{"formula": "platinum", "sg": "Fm-3m, no. 225", "case": "Br at an interstitial site, lowest-energy site, Br coordinated by 4 Pt", "xc": "r²SCAN", "remark": "run without spin, though r2SCAN would give the crystal moments", "shortest bromine-platinum distance [Å]": 2.23, "d(Br–nearest ideal Pt site) [Å]": 1.70}